DFT results

2H-Al3GaN4 (thickness 20 µm, doping 4e15 cm⁻³) was studied in PBE bands corrected to HSE06 with PBE electron-phonon scattering, in energy-diffusion and device equations, where its V_(BR) equals 8180 V and its critical breakdown field equals 4.95 MV/cm.